## tetragonal Ag8Pt15IrZr8 (I-4m2)
HSE results
average DOS within approximately ±0.4 eV of the Fermi level: 0.309 states/eV per atom

## monoclinic IrYO5 (C2/c), F_O center (site 1 of 3), site fraction 1/20
HSE results
average DOS within approximately ±0.4 eV of the Fermi level: 0.280 states/eV per atom

## orthorhombic RuB (Immm), Fe_Ru center, 25% Fe substitution
GGA-PBEsol results
average DOS within approximately ±0.4 eV of the Fermi level: 0.397 states/eV per atom

## tetragonal Ni4Pt3Co (P4/mmm)
r²SCAN results
average DOS within approximately ±0.4 eV of the Fermi level: 1.064 states/eV per atom
spin polarization ratio near the Fermi energy: -62.10 %
maximum site-projected spin moment: 2.025 Bohr magnetons